Computed values

## half-Heusler YNiBi (space group F-43m)
DFT (PBEsol) results
remark: without LO-TO splitting
highest Γ-point phonon frequency: 186 cm⁻¹

## Cu2GaBS4 (space group I-4), ε_[100] = +4.5%, uniaxial
hybrid DFT (HSE06) results
remark: without LO-TO splitting
highest Γ-point phonon frequency: 637 cm⁻¹

## Cu4Zn2Al (space group I4/mmm)
DFT (PBEsol) results
remark: without LO-TO splitting
highest Γ-point phonon frequency: 356 cm⁻¹

## Mg2Zn2STe2Se (space group Pm), in the unit cell of Cd2Zn2STe2Se
DFT (r2SCAN) results
remark: without LO-TO splitting
highest Γ-point phonon frequency: 306 cm⁻¹

## CuC4N2H4Cl2 (space group C2/m), P = 3 GPa
r²SCAN+D3(BJ) results
remark: without LO-TO splitting
highest Γ-point phonon frequency: 3259 cm⁻¹

## LaNiZnSi (space group R3m)
PET-OMat-S (machine-learned potential) results
remark: without LO-TO splitting
highest Γ-point phonon frequency: 318 cm⁻¹

## LaHf2Al4 (space group I4/mmm)
MACE-MPA-0 (machine-learned potential) results
remark: without LO-TO splitting
highest Γ-point phonon frequency: 281 cm⁻¹

## CaZnGe (space group P4/nmm)
vdW-DF-cx results
remark: without LO-TO splitting
highest Γ-point phonon frequency: 209 cm⁻¹

## TiPd2Cu (space group I4/mmm)
hybrid DFT (HSE06) results
remark: without LO-TO splitting
highest Γ-point phonon frequency: 222 cm⁻¹

## FeCuN (space group P4/nmm)
DFT (PBEsol) results
remark: without LO-TO splitting
highest Γ-point phonon frequency: 501 cm⁻¹

## Li2CaMgBr4Cl2 (space group P1), ε_[010] = +1%, uniaxial
DFT (r2SCAN) results
remark: without LO-TO splitting
highest Γ-point phonon frequency: 291 cm⁻¹

## zinc metasilicate (space group Ibam)
DFT (PBEsol) results
remark: without LO-TO splitting
highest Γ-point phonon frequency: 1100 cm⁻¹

## TiTaMnNi (space group F-43m), biaxially strained by -1% in the (001) plane
PET-MAD-S 1.6 (machine-learned potential) results
remark: without LO-TO splitting
highest Γ-point phonon frequency: 256 cm⁻¹

## L12 PtPd3 (space group Pm-3m), -2% biaxial strain in the (001) plane
EAM (force field) results
remark: without LO-TO splitting
highest Γ-point phonon frequency: 218 cm⁻¹

## CuCo2Al3 (space group P4/mmm), in the unit cell of AgCo2Al3
DFT (PBEsol) results
remark: without LO-TO splitting
highest Γ-point phonon frequency: 329 cm⁻¹

## RbScC2O6 (space group R-3)
SevenNet-0 (machine-learned potential) results
remark: without LO-TO splitting
highest Γ-point phonon frequency: 1361 cm⁻¹